According to HSE06 ΔSCF on r2SCAN+rVV10 geometries, a Cl atom (bonded to Si, and to Zr of the surface; one of 2 alike) of intact adsorbed SiHCl3 on hydroxylated monoclinic ZrO2(-111), with 4.5 bridging OH per nm² (coverage 0.75 per nm²) (remark: its lab check passed, but had no case like this; at best metastable, as a reacted form is lower; a bond of the surface opens) has a Cl 2p3/2 core ionization energy (relative to the vacuum level of the surface with no adsorbate, calibrated using one experimental peak) of 203.26 eV.

According to DD-RSH-CAM, As_{Al} in InAlP2 [P-4m2] has a 300 K emission peak width (FWHM) for capture of a CBM electron by the +1 charge state of 0.26 eV.

At the RPBE//r2SCAN+rVV10 level, the etch step *TiF2 + HF(g) → *TiF2-F + H (on 1 F) (HF splitting its H-F bond; once the site has reacted with 2 HF) on bare anatase TiO2(001) (1.28 nm^2 surface supercell) (remark: not checked against measurements; other bonds change too; the product isn't quite the equation's; the surface is metastable, as it has a lower form) shows a reaction energy referenced to the separated reactants of -0.27 eV.

At the DFT-r2SCAN level, the (Si_{C} + Mg_{Si}) complex in 4H-silicon carbide (4H polytype, charge +3, Cs symmetry, local vibrational mode: the 4th highest of 4, mostly of atoms other than the defect's Si, in a phonon gap) (remark: its lab check passed, but had no case like this) shows a ²⁸Si→³⁰Si isotope shift of the harmonic frequency for the defect's Si atom of -0.5 1/cm.

According to PBEsol on r2SCAN+rVV10 geometries, the short-circuited TiB2/wz-Zn0.67Mg0.33O/TiB2 heterostructure (B-terminated electrodes, all layers (0001)-oriented) (thickness 8 cation layers, zigzag-chain ordering of the minority cation, TiB2 in the AlB2 structure strained to the film's in-plane lattice, single domain, abrupt interfaces) (remark: the same calculation in HSE06 missed its lab check; the electrode is strained by up to 7.3%; an electrode reconstructed; carriers spilled into the film in r2SCAN+rVV10, so barriers and fields reflect a pinned band edge, not the interface) has an electron barrier height for polarization directed away from the interface of -1.16 eV, an electron injection barrier at the electrode to which the polarization points of 0.92 eV, a p-type Schottky barrier with polarisation pointing away from the interface of 2.74 eV and a p-type SBH (polarization into the interface) of 0.67 eV.

At the r2SCAN+rVV10 level, In_{Ge} in Ge4Se3S [P-1] (at the 2i position of the ordered alloy, a site surrounded by 1 S and 2 Se atoms at 2.53 Å on average) shows a N_unpaired (q = 0) of 1, a N_unpaired (q = -1) of 0.0 and a local magnetic moment on the In atom in charge state 0, within its PAW sphere of 0.20 μB.

According to r2SCAN molecular dynamics, the recoil ejection of H from the surface of H-terminated Si0.5Ge0.5(100)-(2×1) (one H per dimer atom) after addition of 2.4 HCl per nm² (H atom 1.84 Å below the topmost atom, with 1 H-Ge bond to the surface, recoil along the outward surface normal, 1.22 nm² cell, 0 K) (remark: not checked against measurements; from the kinematics of one elastic head-on hit from behind, so not a sputtering threshold) has a lowest helium-ion bombardment energy capable of producing the threshold recoil of 5.03 eV, a lowest neon-ion bombardment energy capable of producing the threshold recoil of 17.9 eV, a lowest argon-ion bombardment energy capable of producing the threshold recoil of 33.7 eV, a lowest krypton-ion bombardment energy capable of producing the threshold recoil of 68.9 eV, a lowest xenon-ion bombardment energy capable of producing the threshold recoil of 107 eV and a critical electron-beam energy for recoil ejection of 1.49 keV.

According to PBEsol on r2SCAN+rVV10 geometries, perovskite SrTiO3 with 4 Nd for Sr and 4 Al for Ti in 8 formula units (one quasi-random cell, stress-free, space group Cc, pseudocubic axes a ≤ b ≤ c) (remark: not checked against measurements) has an average BEC of O along a of -2.65 e, a mean O BEC along b of -2.74 e and an average c-axis Born charge of oxygen of -2.74 e.

According to r2SCAN on HSE06 geometries, Ge on Si's site next to Mg on Si's site in beta-Si3N4 [P63/m] (charge -1, spin 1/2, about Cs symmetry, nucleus: Mg with 4 N at 1.92 to 2.00 Å, part of the defect, 2.0 Å from the atom with the most spin) (remark: the isotropic part lacks core polarization) has an A_iso(²⁵Mg) of 2.81 MHz and a b(²⁵Mg) = (A∥ − a)/2 of -0.14 MHz.

At the DFT-r2SCAN level, an O atom (bonded to 1 Ga and 2 Zn; to 1 Ga and 3 Zn without the defect; 3.34 Å from the defect) at an O vacancy (charge +2; the missing O was bonded to 1 In and 2 Ga; nearest metals Ga at 2.4 Å, In at 2.5 Å, Ga at 3.4 Å, In at 3.4 Å and Ga at 3.4 Å) in amorphous 2:3:1 indium-gallium-zinc oxide (remark: not checked against measurements; a learned potential made the glass; includes a lasting rearrangement of the glass; without the cell's charged background, about 0.2 eV higher per unit of positive charge; with the core hole its sign may differ) shows an O 1s binding energy shift without final-state effects, relative to the O average in the defect-free film of -0.11 eV and a change in the atom's initial-state O 1s binding energy on introducing the defect of -0.47 eV.

At the harmonic transition-state theory on optB88-vdW//rev-vdW-DF2 level, H loss from adsorbed (CH3)3CNH2 to give CH3C(CH2)(CH3)NH2* and H* on Mo(110) after preadsorption of 2.3 C5H5 per nm² (cell cross-section 1.75 nm^2) (remark: the same calculation in rev-vdW-DF2 missed its lab check on clean surfaces' barriers; any barrier to entering the layer is left out; may be too fast, as any rise to the separated fragments isn't counted) shows a log10 γ (reaction probability per gas-phase collision with the surface, no blocking by the layer, 300 °C) of -1.5.

At the r2SCAN+rVV10 level, the reaction O-InMe(dmp)* + H2O → O-In(OH)(dmp)* + CH4 (co-reactant's ligand exchange; following O-H* + InMe2(dmp) → O-InMe(dmp)* + CH4; the grafted In is bonded to one O of the surface; dmp = 3-dimethylaminopropyl) on SiO2(101) (α-cristobalite, 4.9 single silanols/nm²) (slab area 1.63 nm² per cell) shows a newly formed In–O bond distance in the final state of 2.02 Å and a newly formed H–O bond distance in the final state of 1.00 Å.